| crystal | system | functional | remark | TS energy shift, covered minus clean surface, gas-referenced [eV] |
|---|---|---|---|---|
| dissociation of adsorbed NH₃ to adsorbed NH₂ and H on Rh(111) with 1.9 preadsorbed acetylacetonate ligands per nm² | 1.57 nm² cell, acac: acetylacetonate | optB88-vdW//rev-vdW-DF2 | the same calculation in rev-vdW-DF2 missed its lab check on clean surfaces' barriers; the clean surface's cell may differ in width | -0.04 |